compound & space group & case & functional & remark & result & experiment \\
\hline
C2H6N4Se2 & P21/c & - & r2SCAN+D3(BJ) & - & lowest optical phonon at the zone centre (negative if imaginary) 51.48 cm⁻¹ & - \\
Fe9Se10 & P-1 & - & MVS & - & net magnetic moment 1.81 μB/atom & - \\
orthorhombic Ti-Cd compound Ti5Cd3 & Cmmm, no. 65 & - & HSE06 & - & elastic Debye temperature 365.9 K & - \\
Pt2NiCu2Al5 & Cm & - & r2SCAN & - & mean distance from the Pt site to its first shell of neighbours 2.674 Å & - \\
BaLi4Sb2 & R-3m & - & SCAN+rVV10 & - & formation energy -0.88 eV/atom & - \\
trigonal Co-Pt-Cu compound CoPt2Cu2 & P-3m1, no. 164 & - & PBEsol+DMFT & - & largest lasting moment of a d shell in the paramagnet 1.624 μB; largest instantaneous moment of a d shell 1.883 μB & - \\
rhombohedral thallium tungsten oxide Tl6WO12 & R-3, no. 148 & - & PBEsol & - & onset of strong absorption (10 per μm) 2.055 eV; reflectance at 589 nm 29.68 %; refractive index at 589 nm 3.297; extinction coefficient at 589 nm 0.539; refractive index at 193 nm 1.760; extinction coefficient at 193 nm 0.808 & - \\
tetragonal Fe-Al compound Fe7Al & I4/mmm, no. 139 & under biaxial strain of +3.6% in the (001) plane & PBEsol & - & strain normal to the (001) plane -3.656 % & - \\
ScAlBr6 & Fm-3m & - & HSE06 & - & calculated smallest direct gap 2.550 eV & - \\
orthorhombic Mo-W-Al compound MoW2Al6 & C222, no. 21 & - & PET-MAD-S 1.6 (machine-learned potential) & without LO-TO splitting & highest zone-center phonon frequency 408 cm-1 & - \\
triclinic C18H4F4N4Se4 & P-1, no. 2 & lattice fixed to that of C18H4F4N4S4 & r2SCAN+D3(BJ) & - & hole mass (harmonic mean over directions) 1.996 m_e & - \\
trigonal cesium manganese osmium oxide CsMnOsO6 & P-31m, no. 162 & - & LDA & - & density of states within about 0.4 eV of the Fermi level 0.441 states/eV per atom; spin polarisation near the Fermi level 17.97 %; largest spin moment on one atom 1.654 μB & - \\
tetragonal Cd3SeTe2 & I-4m2, no. 119 & - & PBEsol & - & formation energy -0.43 eV/atom & - \\
hexagonal lanthanum cerium copper germanide LaCeCu2Ge2 & P-6m2, no. 187 & - & PBEsol & - & net magnetic moment 0.13 μB/atom & - \\
Tl4MnHfF12 & R-3m & at 6 GPa & vdW-DF-cx & - & mean electron effective mass 7.00 m_e & - \\
orthorhombic Ti-Sn compound Ti3Sn & Pmmn, no. 59 & under uniaxial strain of +2% in the [001] direction & r2SCAN & - & lattice constant a 4.732 Å; lattice constant b 5.684 Å; lattice constant c 5.370 Å; density 6.031 g/cm³; mean distance to the nearest neighbour 2.830 Å; shortest distance from Sn to its first shell of neighbours 2.843 Å & unstrained Ti3Sn (P63/mmc): density = 6 g/cm³ \\